First-principles data

Calculations on the reaction [C4H9S]* + Hf(NMe2)4 → NMe2* + [C4H9S]Hf(NMe2)3 (Hf(NMe2)4 = tetrakis(dimethylamido)hafnium) at a full inhibitor layer of butanethiol (bound by BuSH + OH* → C4H9S* + H2O; 2.7 per nm²) on amorphous TiO2 with 4.1 OH per nm² (1.46 nm² cell, gas at 10 Pa) with transition-state theory on r2SCAN+rVV10 (remark: not checked against measurements; no saddle was found; one patch of a glass that a learned potential made; the products lie above the transition state; with estimated vibrations) yield a log10 of the reaction probability per collision (250 °C) of -1.8. Calculations on the reaction O-H* + Hf(NEtMe)4 → O-Hf(NEtMe)3* + HNEtMe (Hf(NEtMe)4 = tetrakis(ethylmethylamido)hafnium) on β-phase Si<sub>3</sub>N<sub>4</sub>(0001) covered by 6.0 OH and 6.0 NH per nm² (A = 1.50 nm², P = 10 Pa) with transition-state theory on ωB97M-V//r2SCAN+rVV10 (remark: r2SCAN+rVV10 missed its lab check on sticking probabilities; an upper limit; no saddle was found; the slab has a lower form) yield a log10 of the reaction probability per collision (250 °C) of 0.0. With transition-state theory on rev-vdW-DF2//r2SCAN+rVV10, we obtain for the reaction MoCl5 → MoCl4* + Cl* at a full inhibitor layer of ethanol (bound by EtOH → C2H5O* + ½ H2; 5.9 per nm²) on clean (110) surface of molybdenum (A = 1.54 nm², P = 10 Pa) (remark: not checked against measurements; an upper limit; the inhibitors move aside, over an unknown barrier; with estimated vibrations) a log10 of the reaction probability per collision (400 °C) of 0.0. Calculations on the reaction O-H* + SiMe3(NMe2) → O-SiMe3* + HNMe2 (SiMe3(NMe2) = (dimethylamino)trimethylsilane) on amorphous MoO3 with 4.1 OH per nm² (a model of molybdenum's native oxide) (1.46 nm² cell, gas at 10 Pa) with transition-state theory on HSE06-D3(BJ)//r2SCAN+rVV10 (remark: r2SCAN+rVV10 missed its lab check on sticking probabilities; a lower, reacted state exists; from a constrained structure, not a true saddle; one patch of a glass that a learned potential made; with estimated vibrations) yield a log10 of the reaction probability per collision (250 °C) of -4.9. With transition-state theory with Eckart tunneling on ωB97M-V//ωB97X-D3(BJ), we obtain for the gas-phase protolysis Al(CH3)2Cl + HCl → Al(CH3)Cl2 + CH4 (remark: this method missed its lab check on rates) a log10 of the reaction probability per collision (100 °C, high-pressure limit) of -5.4, a log10 of the reaction probability per collision (200 °C, high-pressure limit) of -5.1, a log10 of the reaction probability per collision (300 °C, high-pressure limit) of -4.8 and a log10 of the reaction probability per collision (400 °C, high-pressure limit) of -4.6. With transition-state theory with Eckart tunneling on ωB97M-V//ωB97X-D3(BJ) (ωB97X-V for some structures), we obtain for the gas-phase reaction Ru(tmm)(CO)2 + C6H5OH → RuH(OC6H5)(tmm)(CO)2 (second reactant: a molecular model of a phenolic hydroxyl; surface modeled: an oxidised carbon mask, or a resist; tmm: trimethylenemethane) (remark: not checked against measurements; in ωB97M-V at 300 °C it's limited by the product's own Gibbs energy, so only an upper bound; a species has a lower, rearranged form; a lower saddle may exist; needs a change of spin, so may be far slower; a species is a high-lying triplet, not what would really form) a log10 of the reaction probability per collision (100 °C, singlet path, high-pressure limit) of -26.5, a log10 of the reaction probability per collision (200 °C, singlet path, high-pressure limit) of -21.8, a log10 of the reaction probability per collision (300 °C, singlet path, high-pressure limit) of -18.7 and a log10 of the reaction probability per collision (400 °C, singlet path, high-pressure limit) of -16.5. Calculations on the gas-phase abstraction Pt(acac)2 + OH → Pt(CH3C(O)CHC(CH2)O)(acac) + H2O (acac: acetylacetonate) with transition-state theory with Eckart tunneling on ωB97M-V//ωB97X-D3(BJ) (remark: not checked against measurements) yield a log10 of the reaction probability per collision (100 °C, high-pressure limit) of -3.4, a log10 of the reaction probability per collision (200 °C, high-pressure limit) of -3.4, a log10 of the reaction probability per collision (300 °C, high-pressure limit) of -3.4 and a log10 of the reaction probability per collision (400 °C, high-pressure limit) of -3.4. Calculations on the gas-phase ligand exchange Rh(acac)(cod) + Zn(C2H5)2 → Rh(C2H5)(cod) + Zn(C2H5)(acac) (acac: acetylacetonate, cod: 1,5-cyclooctadiene) with transition-state theory with Eckart tunneling on ωB97M-V//ωB97X-D3(BJ) (remark: not checked against measurements; part of the path wasn't followed, so the barrier may be higher) yield a log10 of the reaction probability per collision (100 °C, high-pressure limit) of -9.0, a log10 of the reaction probability per collision (200 °C, high-pressure limit) of -8.6, a log10 of the reaction probability per collision (300 °C, high-pressure limit) of -8.4 and a log10 of the reaction probability per collision (400 °C, high-pressure limit) of -8.2. With transition-state theory with Eckart tunneling on ωB97M-V//ωB97X-D3(BJ) (ωB97X-V for some structures), we obtain for the gas-phase silylation WCl5 + SiHCl3 → W(SiCl3)Cl4 + HCl (remark: not checked against measurements; strong spin-orbit coupling is left out) a log10 of the reaction probability per collision (100 °C, high-pressure limit) of -24.0, a log10 of the reaction probability per collision (200 °C, high-pressure limit) of -20.0, a log10 of the reaction probability per collision (300 °C, high-pressure limit) of -17.4 and a log10 of the reaction probability per collision (400 °C, high-pressure limit) of -15.5. With transition-state theory with Eckart tunneling on ωB97M-V//ωB97X-D3(BJ), we obtain for the protonolysis channel of the gas-phase TiCl4 + (CH3)2NNH2 reaction leading to Ti(CH3N(CH3)NH)Cl3 + HCl (remark: this method missed its lab check on rates) a log10 of the reaction probability per collision (100 °C, high-pressure limit) of -7.2, a log10 of the reaction probability per collision (200 °C, high-pressure limit) of -6.9, a log10 of the reaction probability per collision (300 °C, high-pressure limit) of -6.6 and a log10 of the reaction probability per collision (400 °C, high-pressure limit) of -6.4. Calculations on the gas-phase reaction RuCp2 + Si(NH2)4 → Ru(NH2)Cp + Si(NH2)3(cyclo[CHCHCHCHCH]) (second reactant: a molecular model of an amino group; surface modeled: silicon nitride) with transition-state theory with Eckart tunneling on ωB97M-V//ωB97X-D3(BJ) (remark: not checked against measurements; another of the model's groups binds in the highest saddle, which may lie too low) yield a log10 of the reaction probability per collision (100 °C, high-pressure limit) of -44.9, a log10 of the reaction probability per collision (200 °C, high-pressure limit) of -35.8, a log10 of the reaction probability per collision (300 °C, high-pressure limit) of -30.4 and a log10 of the reaction probability per collision (400 °C, high-pressure limit) of -26.6. Calculations on the gas-phase abstraction Pt(MeCp)(CH3)3 + OH → Pt(cyclo[C(CH2)CHCHCHCH])(CH3)3 + H2O with transition-state theory with Eckart tunneling on ωB97M-V//ωB97X-D3(BJ) (remark: not checked against measurements) yield a log10 of the reaction probability per collision (100 °C, high-pressure limit) of -4.6, a log10 of the reaction probability per collision (200 °C, high-pressure limit) of -4.5, a log10 of the reaction probability per collision (300 °C, high-pressure limit) of -4.5 and a log10 of the reaction probability per collision (400 °C, high-pressure limit) of -4.4. With transition-state theory with Eckart tunneling on ωB97M-V//ωB97X-D3(BJ), we obtain for the abstraction reaction AlH(CH<sub>3</sub>)<sub>2</sub> + CH<sub>3</sub> → Al(CH<sub>3</sub>)<sub>2</sub> + CH<sub>4</sub> in the gas phase a log10 of the reaction probability per collision (100 °C, high-pressure limit) of -5.5, a log10 of the reaction probability per collision (200 °C, high-pressure limit) of -5.3, a log10 of the reaction probability per collision (300 °C, high-pressure limit) of -5.1 and a log10 of the reaction probability per collision (400 °C, high-pressure limit) of -4.9. With transition-state theory with Eckart tunneling on ωB97M-V//ωB97X-D3(BJ), we obtain for MoO<sub>2</sub>I<sub>2</sub> + SiH<sub>2</sub>Cl<sub>2</sub> → MoO<sub>2</sub>ClI + SiH<sub>2</sub>ClI (gas-phase ligand exchange) (remark: not checked against measurements) a log10 of the reaction probability per collision (100 °C, high-pressure limit) of -20.7, a log10 of the reaction probability per collision (200 °C, high-pressure limit) of -17.5, a log10 of the reaction probability per collision (300 °C, high-pressure limit) of -15.4 and a log10 of the reaction probability per collision (400 °C, high-pressure limit) of -14.0. With transition-state theory with Eckart tunneling on ωB97M-V//ωB97X-D3(BJ), we obtain for the vapor-phase conversion of TiI4 and SiH(CH3)3 into TiHI3 and SiI(CH3)3 by exchange of ligands (remark: not checked against measurements) a log10 of the reaction probability per collision (100 °C, high-pressure limit) of -17.6, a log10 of the reaction probability per collision (200 °C, high-pressure limit) of -15.0, a log10 of the reaction probability per collision (300 °C, high-pressure limit) of -13.3 and a log10 of the reaction probability per collision (400 °C, high-pressure limit) of -12.1. With transition-state theory with Eckart tunneling on ωB97M-V//ωB97X-D3(BJ), we obtain for ScCl<sub>3</sub> + SiH<sub>2</sub>I<sub>2</sub> → ScCl<sub>2</sub>I + SiH<sub>2</sub>ClI (gas-phase ligand exchange) (remark: not checked against measurements) a log10 of the reaction probability per collision (100 °C, high-pressure limit) of -7.7, a log10 of the reaction probability per collision (200 °C, high-pressure limit) of -7.2, a log10 of the reaction probability per collision (300 °C, high-pressure limit) of -6.9 and a log10 of the reaction probability per collision (400 °C, high-pressure limit) of -6.7. Calculations on the gas-phase reaction HfCp2Cl2 + B(OH)(OSiH3)2 → Hf(OB(OSiH3)2)CpCl2 + CpH (second reactant: a molecular model of boron's hydroxyl; surface modeled: silica) with transition-state theory with Eckart tunneling on ωB97M-V//ωB97X-D3(BJ) (remark: not checked against measurements; part of the path wasn't followed, so the barrier may be higher) yield a log10 of the reaction probability per collision (100 °C, high-pressure limit) of -16.5, a log10 of the reaction probability per collision (200 °C, high-pressure limit) of -14.6, a log10 of the reaction probability per collision (300 °C, high-pressure limit) of -13.2 and a log10 of the reaction probability per collision (400 °C, high-pressure limit) of -12.3. With transition-state theory with Eckart tunneling on ωB97M-V//ωB97X-D3(BJ), we obtain for the gas-phase reaction Si(CH3)3(N(CH3)2) + C6H5OH → Si(CH3)3(OC6H5) + HN(CH3)2 (second reactant: a molecular model of a phenolic hydroxyl; surface modeled: an oxidised carbon mask, or a resist) (remark: not checked against measurements; part of the path wasn't followed, so the barrier may be higher) a log10 of the reaction probability per collision (100 °C, high-pressure limit) of -13.7, a log10 of the reaction probability per collision (200 °C, high-pressure limit) of -12.3, a log10 of the reaction probability per collision (300 °C, high-pressure limit) of -11.5 and a log10 of the reaction probability per collision (400 °C, high-pressure limit) of -10.9. With transition-state theory on HSE06-D3(BJ)//r2SCAN+rVV10, we obtain for the reaction O-[C4H12NSi]* + HfCp(OMe)3 → O-Hf(C5H5)(OMe)2* + [C4H12NSi]OMe (HfCp(OMe)3 = (cyclopentadienyl)trimethoxohafnium) at a full inhibitor layer of bis(dimethylamino)dimethylsilane (bound by SiMe2(NMe2)2 + H* → SiC4H12N* + C2H7N; 1.7 per nm²) on a-HfO<sub>2</sub> with an OH site density of 6.7 sites/nm² (A = 1.19 nm², P = 10 Pa) (remark: not checked against measurements; no saddle was found; one patch of a glass that a learned potential made; the products lie above the transition state; with estimated vibrations) a log10 of the reaction probability per collision (250 °C) of -11.3. With transition-state theory with Eckart tunneling on ωB97M-V//ωB97X-D3(BJ), we obtain for the gas-phase ligand exchange Rh(acac)3 + BH3 → RhH(acac)2 + BH2OC(CH3)(CHC(CH3)(O)) (acac: acetylacetonate) (remark: not checked against measurements; overstated, as the saddle lies below the reactants) a log10 of the reaction probability per collision (100 °C, high-pressure limit) of -5.4, a log10 of the reaction probability per collision (200 °C, high-pressure limit) of -5.2, a log10 of the reaction probability per collision (300 °C, high-pressure limit) of -5.0 and a log10 of the reaction probability per collision (400 °C, high-pressure limit) of -4.9. Calculations on the gas-phase reaction Al(CH3)3 + Si(NH2)4 → Al(CH3)2(NH2) + Si(CH3)(NH2)3 (second reactant: a molecular model of an amino group; surface modeled: silicon nitride) with transition-state theory with Eckart tunneling on ωB97M-V//ωB97X-D3(BJ) (remark: not checked against measurements) yield a log10 of the reaction probability per collision (100 °C, high-pressure limit) of -11.2, a log10 of the reaction probability per collision (200 °C, high-pressure limit) of -10.2, a log10 of the reaction probability per collision (300 °C, high-pressure limit) of -9.5 and a log10 of the reaction probability per collision (400 °C, high-pressure limit) of -9.0. Calculations on the formation of NiH(NH<sub>2</sub>)Cl<sub>2</sub> from NiCl<sub>2</sub> and NH<sub>3</sub> by gas-phase oxidative addition with transition-state theory with Eckart tunneling on ωB97M-V//ωB97X-D3(BJ) (ωB97X-V for some structures) (remark: this method missed its lab check on rates; needs a change of spin, so may be far slower; may be far slower at low pressure; the pair may be trapped as a complex) yield a log10 of the reaction probability per collision (100 °C, singlet path, high-pressure limit) of -34.7, a log10 of the reaction probability per collision (200 °C, singlet path, high-pressure limit) of -28.2, a log10 of the reaction probability per collision (300 °C, singlet path, high-pressure limit) of -23.8 and a log10 of the reaction probability per collision (400 °C, singlet path, high-pressure limit) of -20.8. Calculations on the gas-phase reaction WCl5 + SiH3NHSiH3 → W(N(SiH3)2)Cl4 + HCl (second reactant: a molecular model of an imide bridge; surface modeled: silicon nitride) with transition-state theory with Eckart tunneling on ωB97M-V//ωB97X-D3(BJ) (ωB97X-V for some structures) (remark: not checked against measurements; strong spin-orbit coupling is left out) yield a log10 of the reaction probability per collision (100 °C, high-pressure limit) of -10.0, a log10 of the reaction probability per collision (200 °C, high-pressure limit) of -9.2, a log10 of the reaction probability per collision (300 °C, high-pressure limit) of -8.6 and a log10 of the reaction probability per collision (400 °C, high-pressure limit) of -8.2. Calculations on the protonolysis reaction Ga(C<sub>2</sub>H<sub>5</sub>)<sub>3</sub>(g) + HCOOH(g) → Ga(C<sub>2</sub>H<sub>5</sub>)<sub>2</sub>(HCOO)(g) + C<sub>2</sub>H<sub>6</sub>(g) with transition-state theory with Eckart tunneling on ωB97M-V//ωB97X-D3(BJ) (remark: this method missed its lab check on rates; overstated, as the saddle lies below the reactants) yield a log10 of the reaction probability per collision (100 °C, high-pressure limit) of -2.0, a log10 of the reaction probability per collision (200 °C, high-pressure limit) of -2.8, a log10 of the reaction probability per collision (300 °C, high-pressure limit) of -3.3 and a log10 of the reaction probability per collision (400 °C, high-pressure limit) of -3.6.